1. standard-density a-SiO$_{2}$ network prepared by the bond-switch technique, reaction Si-O + HCl → Si-Cl + H-O of one molecule with one Si-O bond, at one 1.62 Å bond picked as typical, with the attacked Si bonded to 4 O, and the leaving O to 2 Si at an angle of 156° to the bond: transition-state theory on r²SCAN+rVV10 (remark: not checked against measurements; the glass is a bond-switching model; may be several orders of magnitude too high; the attacked bond doesn't fully break; no tunnelling or back reaction) log10 rate coefficient (s⁻¹, molecule already at the bond, 25 °C) -25.2, log10(r/s⁻¹) for the per-bond rate r at 25 °C and an equilibrium gas pressure of 1 bar -25.6
2. monoclinic HfO$_{2}$, pair made of a Sc substitutional on Hf and a Sc substitutional on Hf (Sc$_{\mathrm{Hf}}$–Sc$_{\mathrm{Hf}}$), charge -1, spin 1/2, about C1 symmetry, nucleus: Sc with 7 O at 2.06 to 2.26 Å, part of the defect, 2.14 Å from the atom with the most spin: HSE06 hybrid DFT (remark: transition-metal guests' couplings missed their lab check; this charge is never the stable one) weakest principal component of the scandium-45 hyperfine interaction -13.3 MHz, eigenvalue of the hyperfine matrix A(⁴⁵Sc) with the middle absolute value -14.3 MHz, largest-magnitude principal value of the ⁴⁵Sc hyperfine tensor -14.8 MHz, core contribution to the ⁴⁵Sc Fermi contact term 1.66 MHz